Compound	Space group	Theory	Volume [Å³ per atom]
cubic Cu4Li3F12	#204	DFT (r2SCAN)	10.7